Computed values

formula	space group	case	theory	remark	substitution energy [eV]
tetragonal Ti2CrIr	P4/mmm, #123	Pt on the Ir site (PtIr), 1 out of 8	DFT-PBEsol	-	0.21
Pt2In3	P-3m1	Ge substituting for Pt, 1 in 12	optB88-vdW	doubtful: it includes the strain energy of another functional's geometry	2.32
rhombohedral Mg3Y2Cu	R-3m, #166	Ca on the Y site (CaY), 1 out of 8	DFT-r2SCAN	-	0.15
rhombohedral AgBiTe2	R-3m, #166	P on the Te site (PTe), 1 out of 14	DFT-PBEsol	-	0.89
rhombohedral PtNi2Si3	R3m, #160	Al on the Si site (AlSi) (site 1 of 3), 1 out of 12	DFT-r2SCAN	-	-0.64
Rh3Bi2Se2	C2/m	Cl substituting for Se, 1 in 8	PET-OMat-S (machine-learned potential)	-	0.19
tetragonal Rh3NiZn4	P4/mmm, #123	Ir on the Rh site (IrRh) (8-fold site), 1 out of 12	r2SCAN+SOC	-	0.52
tetragonal CuTi2Te4	I41/amd, #141	In on the Cu site (InCu), 1 out of 4	MACE-MPA-0 (machine-learned potential)	-	0.24
tetragonal Ba3In2O6	I4/mmm, #139	Lu on the Ba site (LuBa) (8-fold site), 1 out of 9	PBEsol+D3	doubtful: it includes the strain energy of another functional's geometry	-1.15
monoclinic LaAuO3	P21/m, #11	Zn on the Au site (ZnAu), 1 out of 6	DFT-HSE06	doubtful: it includes the strain energy of another functional's geometry	-0.87
RuNi7	Fm-3m	Ir substituting for Ru, 1 in 4	SevenNet-0 (machine-learned potential)	-	-0.23
monoclinic Mo2V2Se7Te	Cm, #8	Cr on the vanadium site (Cr_{V}) (next to 4 Se and 2 Te), 1 out of 4	PET-OMat-S (machine-learned potential)	doubtful: it includes the strain energy of another functional's geometry	0.48
hexagonal TiNi3Ge2	P63/mmc, #194	Sn on the Ge site (SnGe), 1 out of 12	DFT-PBEsol	-	0.74
tetragonal La10Sn4O3	I4/mmm, #139	Al on the Sn site (AlSn) (9-fold site), 1 out of 8	r2SCAN+SOC	doubtful: it includes the strain energy of another functional's geometry	1.45
Nb2GaC MAX phase	P63/mmc, #194	Mg on the Ga site (MgGa), 1 out of 8	DFT-HSE06	-	1.06
tetragonal CaRuO4	I41/amd, #141	Na on the Ca site (NaCa), 1 out of 6	r2SCAN+rVV10	-	4.06
monoclinic ordered Hf0.125Zr0.875N	C2/m, #12	Se on the N site (SeN) (site 4 of 4), 1 out of 24	DFT-PBEsol	-	4.09
monoclinic ordered CdSe0.25Te0.75	Pc, #7	Bi on the Te site (BiTe) (site 2 of 3), 1 out of 12	r2SCAN+rVV10	-	2.01
cubic VMoMn4	F-43m, #216	Ti on the Mn site (Ti_{Mn}), 1 out of 16	DFT-HSE06	doubtful: it includes the strain energy of another functional's geometry	-1.91
orthorhombic Sc2Si3	Fdd2, #43	Ta on the Sc site (TaSc), 1 out of 12	optB88-vdW	doubtful: it includes the strain energy of another functional's geometry	1.25
rhombohedral Zr2VAl3	R-3m, #166	Zn on the Al site (Zn_{Al}), 1 out of 12	MACE-MPA-0 (machine-learned potential)	-	0.35
cubic Fe13Ge3	Pm-3m, #221	Zn on the Ge site (ZnGe), 1 out of 6	DFT-r2SCAN	-	0.20
zeta-Cu10Sn3	P63/m, #176	Al on the Sn site (AlSn), 1 out of 6	DFT-HSE06	doubtful	-0.51
stannite-type Cu2ZnGeSe4	-	Mn on the Zn site (MnZn), 1 out of 4	MS0	doubtful: it includes the strain energy of another functional's geometry	-0.14
cubic BaSi2	P4332, #212	Mn on the Si site (MnSi), 1 out of 16	DFT-r2SCAN	doubtful	0.64
two-layer pseudowollastonite (CaSiO3)	-	vanadium on the Si site (site 1 of 2), 1 out of 6	DFT-r2SCAN	-	1.77
rhombohedral ordered AlAs0.5Sb0.5	R-3m, #166	Te on the Sb site (TeSb), 1 out of 13	DFT-r2SCAN	doubtful	-0.57
Na4HF3	Pm-3m	Ca substituting for Na (next to 4 F and 2 H), 1 in 16	DFT-r2SCAN	doubtful	1.62
rhombohedral SrMnF6	R-3m, #166	Cl on the F site (ClF), 1 out of 24	SOGGA	doubtful: it includes the strain energy of another functional's geometry	2.58
monoclinic SrYBS4	P21/m, #11	Ge on the B site (GeB), 1 out of 4	DFT (LDA)	doubtful: it includes the strain energy of another functional's geometry	2.03
cubic ordered Mg0.75Cd0.25S	P-43m, #215	Tl on the Cd site (TlCd), 1 out of 8	r2SCAN+D3(BJ)-ATM	-	1.86
kesterite-type Cu2ZnGeTe4	-	Ca on the Zn site (CaZn), 1 out of 4	DFT-HSE06	-	-1.13